formula & symmetry & case & theory & remark & result \\
\hline
α-Al₂O₃ & No. 167 & vanadium on the Al site, charge 0, spin 1, about C3 symmetry, nucleus: O with 4 Al at 1.85 to 1.97 Å, 3.89 Å from the atom with the most spin, mean of 3 alike & DD-PBE0 on HSE06 geometries & - & isotropic part of the ¹⁷O hyperfine tensor -0.38 MHz; ¹⁷O anisotropic hfi parameter (A∥ − a)/2 -0.21 MHz; nuclear quadrupole coupling constant of ¹⁷O 2.33 MHz; atomic spin population (Voronoi partitioning) 0.000 electrons \\
monoclinic ZrO₂ & No. 14 & Se on the O site, charge +1, spin 1/2, on the O site with 3 Zr at a mean 2.09 Å, about C1 symmetry, nucleus: O with 3 Zr at 2.06 to 2.27 Å, 2.42 Å from the atom with the most spin & hybrid DFT (HSE06) & this charge is never the stable one & isotropic part of the ¹⁷O hyperfine tensor -48.2 MHz; ¹⁷O anisotropic hfi parameter (A∥ − a)/2 -36.9 MHz; nuclear quadrupole coupling constant of ¹⁷O -2.18 MHz; η_EFG 0.42; atomic spin population (Voronoi partitioning) 0.222 electrons; s-orbital spin population in the atom's PAW sphere 0.007 electrons \\
baddeleyite-type HfO₂ & - & pair made of interstitial Cu and Sc on the Hf site, charge +1, spin 1/2, about C1 symmetry, nucleus: O with 1 Cu at 1.93 Å and 3 Hf at 2.15 to 2.21 Å, 1.93 Å from the atom with the most spin & DD-PBE0 on HSE06 geometries & - & isotropic part of the ¹⁷O hyperfine tensor -40.0 MHz; ¹⁷O anisotropic hfi parameter (A∥ − a)/2 -16.1 MHz; nuclear quadrupole coupling constant of ¹⁷O -3.19 MHz; atomic spin population (Voronoi partitioning) 0.089 electrons \\